Simulation summary

crystal, space group, case, functional, remark, result, expt.
RbLiCrO4, P31c, "H(O) (5-fold site), 1 in 24", SCAN+rVV10, -, total spin moment m_s of the cell 1 μ_B; largest local magnetic moment (spin contribution) 0.930 μ_B, -
KC2N2I, C2/m, "B(C), 1 in 8", r2SCAN+D4, -, theoretical largest gap near E_F 4.237 eV; theoretical E_gap (HOMO-LUMO) 0.584 eV, -
Mg6TiO8, Fm-3m, "Sb(Mg), 1 in 24", r2SCAN+rVV10, doubtful, total spin moment m_s of the cell 1 μ_B, -
SiSe2 (silicon diselenide), P21/c, "Ir(Si) (site 2 of 2), 1 in 8", DFT-PBEsol, -, theoretical largest gap near E_F 0.330 eV; theoretical E_gap (HOMO-LUMO) 0.000 eV, undoped SiSe2 (phase not stated): band gap = 2.4 eV
Ba2Au4Ga3Sb, P-4m2, "Ge substituting for Sb, 1 in 4", N12, doubtful: it includes the strain energy of another functional's geometry, substitution energy E_sub 0.22 eV, -
IrRhIn2, P4/mmm, "Rh(In)⁰, 32-atom cell", DFT-HSE06, -, mean density of states in a window of roughly ±0.4 eV centred on E_F 0.362 states/eV per atom, -
L21 TiMn2Ge(110), -, 8.2 Å film, BEEF-vdW, doubtful, mean density of states in a window of roughly ±0.2 eV centred on E_F 0.800 states/eV per atom; spin polarization around the Fermi energy -50.63 %; largest local magnetic moment (spin contribution) 2.323 μ_B, -
FeNiGa6, Pmn21, -, MACE-MPA-0 (machine-learned potential), -, S-wave velocity of the polycrystalline material 2.577 km s⁻¹; Debye temperature derived from elastic moduli 338.6 K, -
Zr6PdIn, Pm-3, "neutral Zr-on-In antisite, 32-atom cell, from the pure elements", DFT-PBEsol, -, formation energy E_f 1.47 eV, -
TiNb2Zn6, P6/mmm, -, DFT-PBEsol, -, C33 225.2 GPa; C44 97.28 GPa; Voigt-Reuss-Hill Poisson ratio ν_VRH 0.234; aggregate compressional wave velocity V_P 5.809 km s⁻¹; S-wave velocity of the polycrystalline material 3.425 km s⁻¹; Debye temperature derived from elastic moduli 459.6 K, -
Zr3Au2In, P4/mmm, "(101) surface, 12.0 Å film", DFT-HSE06, -, workfunction 3.83 eV, -
AuCu3-type YbSn3(111), -, 10.7 Å film, SevenNet-l3i5 (machine-learned potential), -, surface energy 0.33 J/m², -
NiSnSb, R-3m, "In substituting for Sn, 12.5% In", HISS, -, mean density of states in a window of roughly ±0.4 eV centred on E_F 0.349 states/eV per atom, -
Sc2Co3Ga, P63/mmc, "(10-10) surface, 4.3 Å film", DFT-PBEsol, -, surface energy 2.07 J/m², -
Pt9ZnSn2, P4/mmm, "neutral Pt vacancy (site 3 of 4), 24-atom cell, from the pure elements", DFT-HSE06, doubtful: it includes the strain energy of another functional's geometry, formation energy E_f 1.33 eV, -
GaAl3P3As, Amm2, "Ga(As)⁰, 32-atom cell, from the pure elements", PET-OMat-S (machine-learned potential), -, formation energy E_f 2.58 eV, -